Computed values

At the hybrid DFT (HSE06) level, Ge on Al's site next to a vacancy of Al in wurtzite AlN (P63mc) (charge -1, spin 1/2, about Cs symmetry, nucleus: Al with 4 N at 1.87 to 1.91 Å, 1.87 Å from the atom with the most spin) (remark: the isotropic part lacks core polarization) shows an aluminum-27 A-tensor principal value closest to zero of -26.8 MHz, an intermediate-magnitude principal value of the ²⁷Al hyperfine tensor of -29.6 MHz and a largest-magnitude principal value of the ²⁷Al hyperfine tensor of -30.1 MHz. According to hybrid DFT (HSE06), Hf replacing Al paired with Hf replacing Al in alpha-Al2O3 (charge +1, spin 1/2, about D3 symmetry, nucleus: Al with 6 O at 1.81 to 2.00 Å, 2.92 Å from the atom with the most spin, mean of 6 alike) (remark: the isotropic part lacks core polarization) has an aluminum-27 A-tensor principal value closest to zero of 3.50 MHz, an intermediate-magnitude principal value of the ²⁷Al hyperfine tensor of 3.69 MHz and a largest-magnitude principal value of the ²⁷Al hyperfine tensor of 4.77 MHz.